Calculated properties

Calculations on orthorhombic HfSc22EuTe12S24 (Pmm2, no. 25) with r²SCANh yield a calculated bandgap of 0.77 eV. Calculations on monoclinic copper vanadium oxide CuV3O9 (C2/c, no. 15) with r2SCAN meta-GGA yield a calculated bandgap of 1.05 eV. With HSE06 hybrid DFT, we obtain for trigonal rubidium barium oxide Rb2Ba4O5 (P-3m1, no. 164) a calculated bandgap of 2.13 eV. Calculations on triclinic gallium aluminum telluride GaAl3Te6 (P1, no. 1) with G0W0 with spin-orbit coupling yield a calculated bandgap of 1.86 eV.